Computed values

Al3Si5Ti4 (Cm) by GGA-PBE (remark: doubtful: it includes the strain energy of another functional's geometry) => formation energy referenced to the Cmcm phases of TiSi2 and TiAl2 -11.11 meV atom⁻¹